* cesium thallium iron chloride CsTlFe₂Cl₈ (space group No. 12): r2SCAN+U+rVV10 me* (13° from a*) 36 m0